DFT results

compound; symmetry; method; near-Fermi-level density of states (DOS, window half-width ≈ 0.2 eV) [states/eV per atom]
LuIr2Al3; P6/mmm; BLYP; 0.556